First-principles data

We ran r2SCAN meta-GGA on Ca2Pt2Zn3Ga [Cm] and found that its mean Bader charge (Ca) is 1.40 e, its mean Bader charge (Pt) is -1.49 e, its mean Bader charge (Zn) is 0.03 e and its mean Bader charge (Ga) is 0.09 e.
When CaHg2Br6 [C2/c] is calculated with r2SCAN+rVV10, the mean Bader charge (Ca) is 1.56 e, the mean Bader charge (Hg) is 0.71 e and the mean Bader charge (Br) is -0.50 e.
When Y3Co4Al12 [P63/mmc, hexagonal] is calculated with r2SCAN meta-GGA, the mean Bader charge (Y) is 1.43 e, the mean Bader charge (Co) is -3.46 e and the mean Bader charge (Al) is 0.80 e.
We ran r2SCAN meta-GGA on CoIn2 [P4/mmm, tetragonal] and found that its mean Bader charge (Co) is -0.31 e and its mean Bader charge (In) is 0.16 e.
We ran r2SCAN meta-GGA on MgNbIr2 [P4/mmm] and found that its mean Bader charge (Mg) is 1.61 e, its mean Bader charge (Nb) is 1.48 e and its mean Bader charge (Ir) is -1.54 e.
We ran r2SCAN meta-GGA on HfTa2Sb [Cmcm] and found that its mean Bader charge (Hf) is 1.20 e, its mean Bader charge (Ta) is 0.17 e and its mean Bader charge (Sb) is -1.54 e.
When Mn2Am3Sb3O14 [R-3m, rhombohedral] is calculated with r2SCAN+U, the mean Bader charge (Mn) is 1.56 e, the mean Bader charge (Am) is 2.12 e, the mean Bader charge (Sb) is 3.07 e and the mean Bader charge (O) is -1.34 e.
When PbLu2S4 [Pnma, orthorhombic] is calculated with r2SCAN meta-GGA, the mean Bader charge (Pb) is 1.16 e, the mean Bader charge (Lu) is 2.00 e and the mean Bader charge (S) is -1.29 e.
We ran r2SCAN meta-GGA on Tb(OH)2Cl [P21/m, monoclinic] and found that its mean Bader charge (Tb) is 2.25 e, its mean Bader charge (O) is -1.33 e, its mean Bader charge (H) is 0.59 e and its mean Bader charge (Cl) is -0.77 e.
When Na2ZnRhF7 [Imma, orthorhombic] is calculated with r2SCAN meta-GGA, the mean Bader charge (Na) is 0.92 e, the mean Bader charge (Zn) is 1.53 e, the mean Bader charge (Rh) is 1.66 e and the mean Bader charge (F) is -0.72 e.
When AgIn5Ga4 [P4/mmm, tetragonal] is calculated with r2SCAN meta-GGA, the mean Bader charge (Ag) is -0.25 e, the mean Bader charge (In) is 0.13 e and the mean Bader charge (Ga) is -0.10 e.
We ran r2SCAN+U on Na4NiRhO6 [C2, monoclinic] and found that its mean Bader charge (Na) is 0.86 e, its mean Bader charge (Ni) is 1.39 e, its mean Bader charge (Rh) is 1.79 e and its mean Bader charge (O) is -1.10 e.
When Ba2N [R-3m, rhombohedral] is calculated with r2SCAN+rVV10, the mean Bader charge (Ba) is 0.91 e and the mean Bader charge (N) is -1.82 e.
We ran r2SCAN meta-GGA on Ca3Pd6Ga2 [Im-3m, cubic] and found that its mean Bader charge (Ca) is 1.36 e, its mean Bader charge (Pd) is -0.72 e and its mean Bader charge (Ga) is 0.19 e.
When Cs2USeBr5 [I4mm, tetragonal] is calculated with r2SCAN+U, the mean Bader charge (Cs) is 0.87 e, the mean Bader charge (U) is 2.18 e, the mean Bader charge (Se) is -0.80 e and the mean Bader charge (Br) is -0.62 e.
We ran r2SCAN meta-GGA on Ca2Ni4Ga3Ge [P-4m2, tetragonal] and found that its mean Bader charge (Ca) is 1.40 e, its mean Bader charge (Ni) is -0.57 e, its mean Bader charge (Ga) is -0.08 e and its mean Bader charge (Ge) is -0.30 e.
When C26H36Cd2N2S6 [P-1, triclinic] is calculated with r2SCAN+rVV10, the mean Bader charge (N) is -1.06 e, the mean Bader charge (H) is 0.07 e, the mean Bader charge (Cd) is 0.88 e, the mean Bader charge (C) is 0.01 e and the mean Bader charge (S) is -0.42 e.
We ran r2SCAN+rVV10 on SrCa2F [Fd-3m, cubic] and found that its mean Bader charge (Sr) is 1.06 e, its mean Bader charge (Ca) is -0.03 e and its mean Bader charge (F) is -0.99 e.
When Nb5Rh6Cu [Immm, orthorhombic] is calculated with r2SCAN meta-GGA, the mean Bader charge (Nb) is 1.13 e, the mean Bader charge (Rh) is -0.94 e and the mean Bader charge (Cu) is -0.02 e.
We ran r2SCAN meta-GGA on LaCoAl [Pbcm, orthorhombic] and found that its mean Bader charge (La) is 1.10 e, its mean Bader charge (Co) is -1.83 e and its mean Bader charge (Al) is 0.73 e.
We ran r2SCAN meta-GGA on LaFeRhSi2 [I-4m2, tetragonal] and found that its mean Bader charge (La) is 1.54 e, its mean Bader charge (Fe) is -0.05 e, its mean Bader charge (Rh) is -1.19 e and its mean Bader charge (Si) is -0.15 e.
When Ti3Pd2In3 [Immm, orthorhombic] is calculated with r2SCAN meta-GGA, the mean Bader charge (Ti) is 1.08 e, the mean Bader charge (Pd) is -0.91 e and the mean Bader charge (In) is -0.48 e.
We ran r2SCAN+rVV10 on Na3TlTh2Te6 [C2/m, monoclinic] and found that its mean Bader charge (Na) is 0.86 e, its mean Bader charge (Tl) is 0.42 e, its mean Bader charge (Th) is 2.04 e and its mean Bader charge (Te) is -1.18 e.
We ran r2SCAN+U on YFeO3 [P63/mmc, hexagonal] and found that its mean Bader charge (Y) is 2.25 e, its mean Bader charge (Fe) is 1.87 e and its mean Bader charge (O) is -1.37 e.
We ran r2SCAN meta-GGA on ZrTi2NiPd3As4 [Pm] and found that its mean Bader charge (Zr) is 1.70 e, its mean Bader charge (Ti) is 1.46 e, its mean Bader charge (Ni) is -0.10 e, its mean Bader charge (Pd) is -0.50 e and its mean Bader charge (As) is -0.75 e.
When Ni4Si [I4/m, tetragonal] is calculated with r2SCAN meta-GGA, the mean Bader charge (Ni) is -0.10 e and the mean Bader charge (Si) is 0.40 e.
When Fe3Pd3Pt2 [Pmmm] is calculated with r2SCAN meta-GGA, the mean Bader charge (Fe) is 0.78 e, the mean Bader charge (Pd) is -0.28 e and the mean Bader charge (Pt) is -0.75 e.
We ran r2SCAN+rVV10 on Zn2AuGaTe4 [I-42m, tetragonal] and found that its mean Bader charge (Zn) is 0.59 e, its mean Bader charge (Au) is -0.26 e, its mean Bader charge (Ga) is 0.71 e and its mean Bader charge (Te) is -0.41 e.
When BaY2O4 [Cmcm, orthorhombic] is calculated with r2SCAN meta-GGA, the mean Bader charge (Ba) is 1.52 e, the mean Bader charge (Y) is 2.18 e and the mean Bader charge (O) is -1.47 e.
When Sr6Y2Ga4O15 [C2, monoclinic] is calculated with r2SCAN meta-GGA, the mean Bader charge (Sr) is 1.61 e, the mean Bader charge (Y) is 2.20 e, the mean Bader charge (Ga) is 1.86 e and the mean Bader charge (O) is -1.44 e.
When Ca3CeTi4O12 [Pm] is calculated with r2SCAN+U, the mean Bader charge (Ca) is 1.61 e, the mean Bader charge (Ce) is 2.14 e, the mean Bader charge (Ti) is 2.30 e and the mean Bader charge (O) is -1.35 e.
We ran r2SCAN+rVV10 on (NH4)2C8O4F4 [C2/m] and found that its mean Bader charge (C) is 0.76 e, its mean Bader charge (H) is 0.51 e, its mean Bader charge (O) is -1.27 e, its mean Bader charge (N) is -1.19 e and its mean Bader charge (F) is -0.67 e.